First-principles data

[DD-PBE0 on HSE06 geometries] diamond cubic Si, complex formed by O in an interstitial position and a substitutional N atom, charge 0, spin 1/2, about C1 symmetry, nucleus: Si with 4 Si at 2.35 to 2.36 Å, 3.72 Å from the atom with the most spin: net spin on the atom (in its Voronoi cell) = 0.036 electrons